Simulation summary

When ordered In0.2Al0.3Ga0.5N (space group Pm, no. 6) is calculated with revPBE (remark: doubtful: it includes the strain energy of another functional's geometry), the excess enthalpy over a mechanical mixture of R-3m InAl4N5 and R-3m InGa4N5 is 20.69 meV/atom. We ran AM05 on ordered In0.2Al0.2Ga0.6N (space group P2/m, no. 10) (remark: doubtful: it includes the strain energy of another functional's geometry) and found that its excess enthalpy over a mechanical mixture of R-3m InAl4N5 and R-3m InGa4N5 is 11.86 meV/atom.